DFT results

At the DFT-r2SCAN level, the (110) surface of rocksalt BaO (half a plane of BaO termination above BaO, from the bulk band edges) shows an ionisation energy of 3.18 eV. As measured, BaO (Fm-3m) has an ionisation energy of 5 eV (photoemission threshold). According to DFT-r2SCAN, the (11-20) surface of BaPdWO6 [P312] (ending in O over O, from the bulk band edges) has an ionisation energy of 6.74 eV. At the DFT-r2SCAN level, the (010) surface of orthorhombic aluminum titanium oxide (Al2TiO5) [#36] (O termination above O and Ti, from the bulk band edges) shows an ionisation energy of 8.62 eV. According to DFT-r2SCAN, the (001) surface of tetragonal titanium platinum aluminum antimonide (Ti2Pt2AlSb) [#122] (half a plane of Pt termination above Ti2AlSb, from the bulk band edges) has an ionisation energy of 4.79 eV. At the DFT-HSE06 level, the (001) surface of monoclinic Ag2B2Se3S [#5] (half a plane of S termination above B, from the bulk band edges) shows an ionisation energy of 6.20 eV. At the r²SCAN+rVV10 level, the (102) surface of tetragonal potassium tin bromide (KSn2Br5) [#140] (Sn termination above Br, from the bulk band edges) shows an ionisation energy of 6.08 eV. At the DFT-r2SCAN level, the (010) surface of triclinic Tb2CuGe4O12 [#2] (O termination above Ge, O and O, from the bulk band edges) (remark: 4f levels left out) shows an ionisation energy of 7.59 eV. At the DFT-r2SCAN level, the (001) surface of Ba3Sr4O7 [Immm] (ending in half a plane of BaO over SrO, from the bulk band edges) shows an ionisation energy of 3.12 eV.